Computed values

LaCrF₆ (R3̄, No. 148)
functional: a learned potential, quasi-harmonic to first order, on a structure that the potential relaxed and DFT didn't
mean linear thermal expansion at 300 K by a learned potential: 21.1 10⁻⁶/K
mean Grüneisen parameter at 300 K by a learned potential: 1.95
thermal pressure coefficient at 300 K by a learned potential: 5.70 MPa/K
thermal expansion along a at 300 K by a learned potential: 22.4 10⁻⁶/K
thermal expansion along b at 300 K by a learned potential: 22.4 10⁻⁶/K
thermal expansion along c at 300 K by a learned potential: 18.4 10⁻⁶/K

TlScSe₂ (P3̄m1, No. 164)
functional: r²SCAN+rVV10
net moment: 0.00 μB per atom

TiReTc₂ (Fm3̄m, No. 225)
functional: r2SCAN
density: 12.22 g/cm³
energy above competing phases: 24 meV/atom
cohesive energy: 6.51 eV/atom
states at Fermi level: 0.68 per eV per atom

NaBi₂O₂Cl₃ (I4/mmm, No. 139)
functional: an optimally tuned hybrid (PBE-based)
tuned share of exact exchange at short range: 51.9 %
spread of the Wannier function that it's tuned on: 1.50 Å²

half-Heusler ScAuSn (F4̄3m, No. 216)
functional: r²SCAN, averaged at 300 K
mean hole mass: 0.498 mₑ

orthorhombic SiP
functional: r2SCAN
electronic permittivity: 8.47

ZnBe(SeCN)₄ (P4̄, No. 81)
functional: r2SCAN
static permittivity: 3.9

BiO(NO₃) (Cm, No. 8)
functional: r²SCAN+rVV10
net moment: 0.00 μB per atom